Computed values

Task: estimate the DFT (PBEsol) result for Zr<sub>2</sub>Ta<sub>3</sub>Ge<sub>4</sub> (#14).
Answer: elastic Debye temperature 393.4 K

Q: What does r2SCAN meta-GGA give for the point defect O<sub>C</sub> in Ta<sub>3</sub>CN<sub>2</sub> (#187) (1-in-8 replacement)?
A: The lattice constant a is 2.965 Å, the lattice constant c is 17.29 Å, the mean distance from the doped site to its 6 nearest neighbours is 2.275 Å and the change in volume per atom is -0.248 %.

Task: estimate the r2SCAN meta-GGA result for the point defect P<sub>N</sub> in Ca<sub>2</sub>PtAuN (#123) (1-in-8 replacement).
Answer: substitution energy 0.7 eV

Task: estimate the r2SCAN meta-GGA result for vanadium replacing tantalum (site 2 of 2) in Ta<sub>4</sub>TiC<sub>5</sub> (#166) (1-in-16 replacement).
Answer: lattice constant a 3.133 Å, lattice constant c 38.26 Å, mean distance from the doped site to its 6 nearest neighbours 2.196 Å and change in volume per atom -0.801 %